First-principles data

dual cation-doped m-ZrO$_2$ (P21/c) with Al on 12.5% and Si on 6.25% of cation sites and charge-compensating vacancies on 3.12% of O sites (zero external stress, random alloy modelled by one Zr$_{26}$Al$_4$Si$_2$O$_{62}$ SQS) was studied in DFT-PBEsol (remark: not checked against measurements), where its mean optical permittivity equals 4.92.

monoclinic (P21/c) HfO2 (clamped to the polar phase's (101) plane at +1% biaxial strain, in its own lowest orientation) was studied in r²SCAN+rVV10 (remark: not checked against measurements; the monoclinic phase is strongly distorted), where its mean optical permittivity equals 4.50.

Within DFT-PBEsol, tetragonal (P42/nmc) HfO2 with Ni on 3.12% of the cation sites and compensating vacancies on 1.56% of the O sites (stress-free, one quasi-random Hf31NiO63 cell) (remark: not checked against measurements; the tetragonal cell is distorted, and is tetragonal only on average; the cell is held, and may deform if free) is found to have a mean optical permittivity of 5.18.

Within DFT (r2SCAN), t-Hf$_{0.5}$Zr$_{0.5}$O$_2$:Ca (P42/nmc) with 3.12% Ca on the cation sublattice and 1.56% charge-compensating V_O on the O sublattice (film constrained in plane to the (001) net of the polar phase, biaxially strained by -3%, own lowest-energy orientation, alloy modeled by one Zr$_{16}$Hf$_{15}$CaO$_{63}$ SQS) (remark: not checked against measurements) is found to have a mean optical permittivity of 4.85.

Within r²SCAN+rVV10, tetragonal P42/nmc ZrO$_2$ with Nb substituting 3.12% of the cation sites and N substituting 1.56% of the anion sites (zero external stress, random alloy modelled by one Zr$_{31}$NbO$_{63}$N SQS) (remark: not checked against measurements) is found to have a mean optical permittivity of 5.19.

tetragonal (P42/nmc) Hf0.5Zr0.5O2 with Ga on 6.25% of the cation sites and compensating vacancies on 1.56% of the O sites (clamped to the polar phase's (111) plane at -2% biaxial strain, in its own lowest orientation, one quasi-random Hf15Zr15Ga2O63 cell) was studied in DFT (LDA) (remark: not checked against measurements; the tetragonal cell is distorted, and is tetragonal only on average; the cell is held, and may deform if free), where its mean optical permittivity equals 5.26.

Within DFT (r2SCAN), HfO$_2$:Er (6.25 cat%) in the monoclinic P21/c phase with compensating V_O on 1.56% of sites (zero external stress, random alloy modelled by one Hf$_{30}$Er$_2$O$_{63}$ SQS) (remark: not checked against measurements) is found to have a mean optical permittivity of 4.48.

Within r²SCAN+rVV10, Zr-doped m-HfO$_2$ (P21/c, 75% of cation sites) with layer-by-layer dopant filling of adjacent cation planes normal to the polar phase's c axis (Zr$_{24}$Hf$_8$O$_{64}$ supercell, cell shape and volume relaxed to zero stress) (remark: not checked against measurements) is found to have a mean optical permittivity of 4.82.

Within DFT-PBEsol, Ti-doped t-ZrO$_2$ (P42/nmc, 12.5% Ti on cation sites) (film constrained in plane to the (111) net of the polar phase, biaxially strained by -2%, own lowest-energy orientation, alloy modeled by one Zr$_{28}$Ti$_4$O$_{64}$ SQS) (remark: not checked against measurements; the tetragonal cell is distorted, and is tetragonal only on average) is found to have a mean optical permittivity of 5.70.

Within DFT (r2SCAN), the tetragonal P42/nmc phase of ZrO$_2$ with La (12.5% of cation sites) and Si (6.25% of cation sites), charge-balanced by vacancies on 3.12% of the O sublattice (zero external stress, random alloy modelled by one Zr$_{26}$La$_4$Si$_2$O$_{62}$ SQS) (remark: not checked against measurements; the tetragonal cell is distorted, and is tetragonal only on average) is found to have a mean optical permittivity of 4.79.

Within r²SCAN+rVV10, polar orthorhombic (Pca21) ZrO$_2$ with Ti on 25% of the cation sites (zero external stress, random alloy modelled by one Zr$_{24}$Ti$_8$O$_{64}$ SQS) (remark: not checked against measurements) is found to have a mean optical permittivity of 5.38.

Within r²SCAN+rVV10, tetragonal (P42/nmc) Hf0.5Zr0.5O2 with Sc on 6.25% of the cation sites, compensating vacancies on 1.56% of the O sites and uncompensated vacancies on 1.56% of the O sites (stress-free, one quasi-random Hf15Zr15Sc2O62 cell) (remark: not checked against measurements) is found to have a mean optical permittivity of 5.06.

Within DFT-PBEsol, gadolinium- and gallium-doped Pca2_1 Hf$_{0.5}$Zr$_{0.5}$O$_2$ with the two dopants on 3.12% and 3.12% of the cation sites respectively and 1.56% of the O sites vacant for charge compensation (zero external stress, random alloy modelled by one Hf$_{15}$Zr$_{15}$GdGaO$_{63}$ SQS) (remark: not checked against measurements) is found to have a mean optical permittivity of 5.26.

tetragonal P42/nmc Hf$_{0.5}$Zr$_{0.5}$O$_2$ with Gd substituting 3.12% of the cation sites and F substituting 1.56% of the anion sites (zero external stress, random alloy modelled by one Zr$_{16}$Hf$_{15}$GdO$_{63}$F SQS) was studied in r²SCAN+rVV10 (remark: not checked against measurements), where its mean optical permittivity equals 4.89.

Within DFT (r2SCAN), t-ZrO$_2$:Zn (P42/nmc) with 3.12% Zn on the cation sublattice and 1.56% charge-compensating V_O on the O sublattice (film constrained in plane to the (001) net of the polar phase, biaxially strained by -2%, own lowest-energy orientation, alloy modeled by one Zr$_{31}$ZnO$_{63}$ SQS) (remark: not checked against measurements) is found to have a mean optical permittivity of 5.02.

tetragonal (P42/nmc) Hf0.5Zr0.5O2 with uncompensated vacancies on 1.56% of the O sites (clamped to the polar phase's (111) plane at +2% biaxial strain, in its own lowest orientation, one quasi-random Hf16Zr16O63 cell) was studied in DFT (LDA) (remark: not checked against measurements; the tetragonal cell is distorted, and is tetragonal only on average), where its mean optical permittivity equals 5.55.

ZrO$_2$:Dy (Pca2₁, 12.5% cation-site substitution, 3.12% of O sites vacant for charge balance) (zero external stress, random alloy modelled by one Zr$_{28}$Dy$_4$O$_{62}$ SQS) was studied in DFT (r2SCAN) (remark: not checked against measurements; a more distorted form of the stress-free polar phase is lower), where its mean optical permittivity equals 4.85.

tetragonal (P42/nmc) Hf0.5Zr0.5O2 with Co on 9.38% of the cation sites and compensating vacancies on 4.69% of the O sites (stress-free, one quasi-random Zr15Hf14Co3O61 cell) was studied in r²SCAN+rVV10 (remark: not checked against measurements; the tetragonal cell is distorted, and is tetragonal only on average), where its mean optical permittivity equals 4.88.

Within DFT-PBEsol, t-ZrO$_2$:Ca (P42/nmc) with 3.12% Ca on the cation sublattice and 1.56% charge-compensating V_O on the O sublattice (film constrained in plane to the (111) net of the polar phase, biaxially strained by -2%, own lowest-energy orientation, alloy modeled by one Zr$_{31}$CaO$_{63}$ SQS) (remark: not checked against measurements) is found to have a mean optical permittivity of 5.49.

Within DFT (r2SCAN), t-ZrO$_2$:Sc (P42/nmc) with 6.25% Sc on the cation sublattice and 1.56% charge-compensating V_O on the O sublattice (film constrained in plane to the (001) net of the polar phase, biaxially strained by -2%, own lowest-energy orientation, alloy modeled by one Zr$_{30}$Sc$_2$O$_{63}$ SQS) (remark: not checked against measurements) is found to have a mean optical permittivity of 5.06.

Within hybrid DFT (HSE06), m-Hf$_{0.5}$Zr$_{0.5}$O$_2$ (space group P21/c) with substitutional Al at 12.5% of cation sites and F at 6.25% of anion sites (zero external stress, random alloy modelled by one Hf$_{14}$Zr$_{14}$Al$_4$O$_{60}$F$_4$ SQS) (remark: not checked against measurements) is found to have a mean optical permittivity of 4.14.

t-Hf$_{0.5}$Zr$_{0.5}$O$_2$:Sc (P42/nmc) with 6.25% Sc on the cation sublattice and 1.56% charge-compensating V_O on the O sublattice (film constrained in plane to the (001) net of the polar phase, biaxially strained by -2%, own lowest-energy orientation, alloy modeled by one Hf$_{15}$Zr$_{15}$Sc$_2$O$_{63}$ SQS) was studied in DFT-PBEsol (remark: not checked against measurements), where its mean optical permittivity equals 5.37.

tetragonal (P42/nmc) Hf0.5Zr0.5O2 with Er on 6.25% of the cation sites and compensating vacancies on 1.56% of the O sites (clamped to the polar phase's (111) plane at +2% biaxial strain, in its own lowest orientation, one quasi-random Hf15Zr15Er2O63 cell) was studied in r²SCAN+rVV10 (remark: not checked against measurements; the tetragonal cell is distorted, and is tetragonal only on average), where its mean optical permittivity equals 4.83.

Within DFT (r2SCAN), ZrO$_2$:Sc (Pca2₁, 6.25% cation-site substitution, 1.56% of O sites vacant for charge balance) (zero external stress, random alloy modelled by one Zr$_{30}$Sc$_2$O$_{63}$ SQS) (remark: not checked against measurements) is found to have a mean optical permittivity of 4.98.